Simulation summary

[r²SCAN] YbYGe2O7 (space group #5): electron effective mass = 40.00 m_e
[r2SCAN+U] Ba4Sn3MoO12 (space group #139): electron effective mass = 10.00 m_e